| Compound | Symmetry | System | Functional | Energy relative to the unstrained cell [meV/atom] | Mean in-plane stress, positive in tension [GPa] |
|---|---|---|---|---|---|
| trigonal MoWS3Se | P3m1, #156 | -0.8% biaxial strain in the (0001) plane | rev-vdW-DF2 | 2.019 | -2.229 |